First-principles data

tetragonal Zn11Nd [I4_1/amd] | DFT (r2SCAN) | states at the Fermi level per eV per atom of its element (Nd 5d): 0.76 | states at the Fermi level per eV per atom of its element (Zn 3d): 0.006
rhombohedral MnTl2GeBr6 [R-3] | r2SCAN+U+rVV10 | field gradient Vzz (Tl): 7.48 ×10²¹ V/m² | field gradient's asymmetry (Tl): 0.00 | field gradient Vzz (Mn): 0.46 ×10²¹ V/m² | field gradient's asymmetry (Mn): 0.01 | quadrupole coupling size (Mn): 3.71 MHz | highest NQR line (Mn): 1.11 MHz
C7H8Br3N [P21/c] | r2SCAN+rVV10 | distance to the next valence band: 0.00 eV
Li2S [Pnma] | DFT (r2SCAN) | mean Bader basin volume (Li): 3.6 Å³ | mean Bader basin volume (S): 36.1 Å³